Computed values

## monoclinic MgSSeZn [Pm], 2/2 superlattice
rev-vdW-DF2 results
computed VBM–CBM gap: 1.82 eV

## orthorhombic AlGaInN₃ [Pmm2], 2/2 superlattice
DFT-PBE results
volume: 12.6 Å^3/atom